Simulation summary

bare monoclinic HfO2(001), surface Hf atom (bonded to 6 O; 0.9 Å below the adsorbate-free surface's top heavy atom) beside reacted iPrOH (split into C3H7O (on Hf) and H (on O)), coverage 0.95 per nm² | r2SCAN+rVV10 (remark: the surface is metastable, as it has a lower form; other products may be lower) | shortest Hf–O bond length 2.04 Å | largest bond length d(Hf–O) 2.22 Å